{"formula": "CuNOTi", "sg": "R3m, #160", "xc": "r2SCAN", "shear modulus [GPa]": 60, "Young's modulus [GPa]": 162}